DFT results

In the lab, YCl3 (C2/m) shows a formation enthalpy of -974.3 kJ/mol (298 K). When YCl₃ (yttrium(III) chloride) (P6₃/m, #176) is calculated with DFT-r2SCAN (remark: doubtful: it includes the strain energy of another functional's geometry), the formation energy is -2.62 eV per atom.
When scandium mercury gallium oxide (ScHgGaO₄) (R3m, #160) is calculated with DFT-PBEsol, the formation energy is -2.02 eV per atom.
We ran DFT-PBEsol on titanium tin oxide (TiSn₃O₈) (P3m1, #156) and found that its formation energy is -1.68 eV per atom.
When Mg2Cd2Zn2SO5 (Cm) is calculated with PBE+D3(BJ), the formation energy is -1.53 eV per atom.
We ran SevenNet-l3i5+D3(BJ) (machine-learned potential) on SnGe2O6 (C2) and found that its formation energy is -1.57 eV per atom.
When magnesium cadmium oxide (MgCd₃O₄) (Pm3̄m, #221) is calculated with PBE+D3(BJ) (remark: doubtful: it includes the strain energy of another functional's geometry), the formation energy is -1.41 eV per atom.
We ran DFT-PBEsol on MnP-type nickel germanide and found that its formation energy is -0.38 eV per atom.
We ran DFT-PBE on CsRbMnHgF6 (F-43m) and found that its formation energy is -2.36 eV per atom.
We ran r²SCAN+D4 on indium gallium antimonide (In₂GaSb₃) (I4̄m2, #119) (remark: doubtful: it includes the strain energy of another functional's geometry) and found that its formation energy is -0.20 eV per atom.
When InSbSeTe₂ (R3m, #160) is calculated with PET-MAD-S 1.6+D3(BJ) (machine-learned potential), the formation energy is -0.35 eV per atom.
We ran DFT-r2SCAN on a two-dimensional (2D) nanosheet of indium gallium selenide (In₂GaSe₃) (P1, #1) (1-layer slab) (remark: doubtful: it includes the strain energy of another functional's geometry) and found that its formation energy is -0.66 eV per atom.
We ran DFT-PBEsol on InAlAsSb (P3m1, #156) and found that its formation energy is -0.18 eV per atom.
We ran DFT-PBEsol on YNbO₄ (yttrium niobate) (P2/c, #13) and found that its formation energy is -3.28 eV per atom.
When Ti₂Ni₂SiGe (Pmn2₁, #31) is calculated with DFT (LDA), the formation energy is -0.82 eV per atom.
In the lab, SnO2 (P42/mnm) shows a formation enthalpy of -580.7 kJ/mol (tetragonal, 298 K). We ran rSCAN on tetragonal rutile stannic oxide (remark: doubtful: it includes the strain energy of another functional's geometry) and found that its formation energy is -1.97 eV per atom.
We ran MACE-MPA-0 (machine-learned potential) on Mg6S2Se3Te (Pm) and found that its formation energy is -1.23 eV per atom.
Experiment gives BiPO4 (monoclinic, P21/c) a formation enthalpy of -1173 kJ/mol. We ran SevenNet-0 (machine-learned potential) on BiPO₄ (bismuth(III) phosphate) (Cmcm, #63) and found that its formation energy is -2.00 eV per atom.
We ran DFT-r2SCAN on copper niobium oxide (CuNbO₃) (R3̄c, #167) and found that its formation energy is -2.15 eV per atom.
We ran DFT-PBE on yttrium scandium aluminum nitride (YSc₂Al₂N₅) (C2/m, #12) and found that its formation energy is -1.44 eV per atom.
We ran DFT-PBEsol on Zn₄SeTe₃ (Amm2, #38) and found that its formation energy is -0.45 eV per atom.
We ran DFT (LDA) on L11 CuNi and found that its formation energy is 0.02 eV per atom.
When indium aluminum oxide (InAlO₃) (R3c, #161) is calculated with DFT-r2SCAN, the formation energy is -2.52 eV per atom.
We ran DFT-PBE on sodium silver copper iodide (Na₂AgCuI₄) (P4̄2m, #111) and found that its formation energy is -0.80 eV per atom.
When Ti₃Ta₃Ru₄Cu₂ intermetallic (P3̄m1, #164) is calculated with PET-OMAD-S (machine-learned potential), the formation energy is -0.33 eV per atom.